Simulation summary

When zinc molybdenum oxide (Zn3MoO6) [C2] is calculated with r2SCAN, the formation energy per atom is -1.76 eV per atom.